Within vdW-DF, the (1 1 0) face of Y-Rh-Au compound Y5RhAu4 (space group P4/mmm) (10.0 Å thin film) (remark: doubtful: it includes the strain energy of another functional's geometry) is found to have a surface energy of 1.15 J/m2. Within PET-OMat-S (machine-learned potential), a neutral Au vacancy (6-fold site) in SrPdAu4 (space group P-6m2) (36-atom cell, from the pure elements) is found to have a defect formation energy of 0.67 eV. The (0 0 1) face of trirutile-type MgBi2O6 (19.6 Å thin film) was studied in r²SCAN, where its calculated band gap equals 0.37 eV. Experimentally, bulk MgBi2O6 (trirutile, P42/mnm) has a band gap of 1.61 eV. LaMn2SiN (space group Cmcm) was studied in LDA (remark: not the ground state), where its density of states within about 0.4 eV of the Fermi level equals 0.710 states/eV per atom, its spin polarisation near the Fermi level equals -13.79 % and its largest spin moment on one atom equals 1.510 μB. the lead zinc sulfide PbZn3S4 (space group P-43m) was studied in LDA, where its calculated widest gap near the Fermi level equals 0.554 eV and its calculated gap between filled and empty levels equals 0.554 eV. Within BEEF-vdW, SrAgCrTe3 (space group P21/m) is found to have a largest spin moment on one atom of 3.217 μB. A neutral P-on-Hg antisite in Cs4HgP2 (space group R-3m) (28-atom cell) was studied in DD-RSH-CAM, where its calculated widest gap near the Fermi level equals 1.383 eV, its calculated gap between filled and empty levels equals 1.383 eV, its net spin moment of the cell equals 1 μB and its largest spin moment on one atom equals 0.183 μB. Within r²SCAN, the (0 0 1) face of Ru-Al compound RuAl12 (space group Im-3) (3.7 Å thin film) is found to have a mean distance to the nearest neighbour of 2.643 Å, a distance between the film's outermost nuclei of 2.759 Å and a shortest distance between two atoms of 2.602 Å. the hafnium palladium telluride HfPd2Te6 (space group P-3m1) was studied in rev-vdW-DF2, where its density of states within about 0.4 eV of the Fermi level equals 0.510 states/eV per atom. Within r²SCAN, the strontium calcium germanide SrCaGe (space group P-62m) (remark: doubtful: the gap is so narrow that the bands may be crossed or inverted) is found to have a calculated band gap of 0.06 eV. The (110) surface of CsIF (space group I4/mmm) (9.3 Å film) was studied in mBEEF (remark: doubtful: it includes the strain energy of another functional's geometry), where its surface energy equals 0.08 J/m2. The (11-20) surface of Ac2S2Te (space group P-3m1) (9.7 Å film) was studied in PET-OMat-S (machine-learned potential), where its surface energy equals 0.58 J/m2. Vanadium at the tin position in Sn2GeS2Se4 (space group C2/m) (sublattice concentration 1/6) was studied in r²SCAN+D3(BJ), where its lattice constant a equals 13.70 Å, its lattice constant b equals 3.672 Å, its lattice constant c equals 8.761 Å, its mean distance from the doped site to its 6 nearest neighbours equals 2.460 Å and its change in volume per atom equals -1.823 %. Bromine at the iodine position (3-fold site) in Zr6CI12 (space group R-3) (sublattice concentration 1/24) was studied in GGA-PBEsol, where its substitution energy equals -0.44 eV. Within HISS, the calcium gallium germanide Ca5GaGe2 (space group I4/mcm) (remark: doubtful: the average over energy may be far from the value at the Fermi level itself, and can even change the other way) is found to have a density of states within about 0.4 eV of the Fermi level of 0.471 states/eV per atom. The (1 1 0) face of cesium tantalum bromide Cs2TaBr6 (space group Fm-3m) (7.5 Å thin film) was studied in GGA-PBEsol, where its surface energy equals 0.10 J/m2. A neutral nickel vacancy (site 1 of 2) in Ni-Ag-Cu-Al compound Ni2AgCuAl6 (space group P3m1) (40-atom supercell, elemental reference states) was studied in LDA (remark: doubtful: it includes the strain energy of another functional's geometry), where its defect formation energy equals 2.06 eV. Zinc at the palladium position (10-fold site) in Hf2VPd2Ni2As4 (space group Pm) (sublattice concentration 1/6) was studied in GGA-PBEsol, where its density of states within about 0.4 eV of the Fermi level equals 0.492 states/eV per atom, its spin polarisation near the Fermi level equals 21.57 %, its net spin moment of the cell equals 3.707 μB and its largest spin moment on one atom equals 1.284 μB. The (1 1 0) face of Y-Rh-Ni compound Y3RhNi (space group P21/m) (13.7 Å thin film) was studied in HSE (remark: doubtful: it includes the strain energy of another functional's geometry), where its surface energy equals 1.29 J/m2. Sulfur at the arsenic position in Ga6P4AsSb (space group Pm) (sublattice concentration 1/4) was studied in PET-OMat-S (machine-learned potential), where its substitution energy equals -0.38 eV. Chlorine at the sulfur position in Ag3VSSe3 (space group R3m) (sublattice concentration 1/4) was studied in WC, where its net spin moment of the cell equals 1 μB and its largest spin moment on one atom equals 1.194 μB. The (1 0 0) face of Pb2SeTe (space group Pmmn) (17.7 Å thin film) was studied in GGA-PBEsol, where its ionization energy equals 4.60 eV. Within PET-OMat-S (machine-learned potential), Zn substituting for Al in Sc4Cu2GaAl (space group R-3m) (1 in 4) is found to have a substitution energy of 0.16 eV. Tungsten at the tantalum position (site 2 of 3) in TaSe2 (tantalum diselenide) (space group P-6m2) (sublattice concentration 1/16) was studied in r²SCAN (remark: doubtful: the cells may differ in a second way, such as a distortion that only some of them made, so their differences needn't come from the stated change), where its density of states within about 0.4 eV of the Fermi level equals 0.589 states/eV per atom. Lithium at the molybdenum position in Cr3Si-type Mo3Al (sublattice concentration 1/24) was studied in mBEEF (remark: doubtful: it includes the strain energy of another functional's geometry), where its substitution energy equals 1.99 eV. Within r²SCAN+D3(BJ), zirconium at the titanium position in TiSn2S2Se4 (space group P-3m1) (sublattice concentration 1/4) is found to have a substitution energy of -0.94 eV. Within TPSS, the cadmium mercury oxide CdHgO2 (space group R-3m) (remark: doubtful: it includes the strain energy of another functional's geometry) is found to have an energy of formation of -0.67 eV/atom. The neutral nitrogen self-interstitial in indium gallium aluminum nitride In2GaAl3N6 (space group Pm) (24-atom supercell, elemental reference states) was studied in HSE (remark: doubtful: it includes the strain energy of another functional's geometry), where its defect formation energy equals 3.64 eV. A neutral rhodium-on-zirconium antisite in Hf-Zr-Mo-Rh compound HfZrMoRh (space group F-43m) (calculated in a cell of 32 atoms) was studied in LDA, where its density of states within about 0.4 eV of the Fermi level equals 0.768 states/eV per atom. The neutral iridium self-interstitial in strontium scandium iridium germanide Sr2ScIr4Ge3 (space group P-4m2) (30-atom supercell, elemental reference states) was studied in r²SCAN+SOC (remark: doubtful: it includes the strain energy of another functional's geometry), where its defect formation energy equals 1.65 eV. The (10-10) face of ZnCN2 (zinc cyanamide) (space group R-3m) (9.3 Å thin film) was studied in HSE, where its electron affinity equals 3.54 eV. An ultrathin sheet of zirconium tantalum sulfide Zr3TaS8 (space group R-3m) (layer count 3) was studied in r²SCAN+D3(BJ), where its cleavage energy equals 0.37 J/m2.